{"formula": "Mg-In-Sn-Bi compound MgInSnBi", "case": "(110)-oriented slab, ~7 Å thick, indexed on the ordered crystal's axes, outermost In replaced by Cd", "xc": "HSE06", "computed energy band gap [eV]": 0.0}
{"formula": "Zr2Ni2GaSb (zirconium nickel gallium antimonide)", "sg": "I-42d", "xc": "r2SCAN", "computed energy band gap [eV]": 0.7}
{"formula": "Au-Ag-In compound Au3Ag3In2", "sg": "P3m1", "case": "(11-20) surface plane, 7.4 Å thick", "xc": "r2SCAN", "computed energy band gap [eV]": 0.0}
{"formula": "Mn-Ru-Co-Ga compound MnRuCoGa", "sg": "F-43m", "case": "(110) surface plane, 4.1 Å thick", "xc": "HSE06", "computed energy band gap [eV]": 0.0}